O5Ru2Zn [Cc, No. 9] / r2SCAN / site magnetic moment (max.): 0.59 μ_B / saturation magnetization: 0.00 T / ferromagnetic stabilization energy relative to the lowest competing magnetic order: -11 meV per magnetic atom
O5PdRuY [Pnma, No. 62] / r2SCAN / site magnetic moment (max.): 1.39 μ_B / saturation magnetization: 0.00 T / ferromagnetic stabilization energy relative to the lowest competing magnetic order: -52 meV per magnetic atom
Co8Ni3Pt5 [P4/mmm] / r2SCAN / site magnetic moment (max.): 2.13 μ_B / saturation magnetization: 1.19 T / magnitude of the spin polarization at the Fermi level: 56 % / ferromagnetic stabilization energy relative to the lowest competing magnetic order: 16 meV per magnetic atom
Fe8Nb3Sc [P3m1, No. 156] / r2SCAN / site magnetic moment (max.): 2.63 μ_B / saturation magnetization: 1.13 T / magnitude of the spin polarization at the Fermi level: 33 % / ferromagnetic stabilization energy relative to the lowest competing magnetic order: 7 meV per magnetic atom